Calculated properties

Within RPBE + dilute-defect thermodynamics, palladium monosilicide (PdSi) [Pnma] (off-stoichiometric, +0.2 at.% Si) (remark: the same calculation in r2SCAN missed its lab check on diffusion in compounds; a lower path may exist) is found to have an effective activation energy at 300 °C of diffusion by the Pd vacancy, formation plus migration (along a) of 2.15 eV, an effective activation energy at 300 °C of diffusion by the Pd antisite-vacancy pair, formation plus migration (along a) of 5.42 eV, an effective activation energy at 300 °C of diffusion by the Si antisite-vacancy pair, formation plus migration (along a) of 1.87 eV, an effective activation energy at 300 °C of diffusion by the divacancy, formation plus migration (along a) of 2.20 eV and an effective activation energy at 300 °C of diffusion by the Si interstitial, formation plus migration (along a) of 2.49 eV.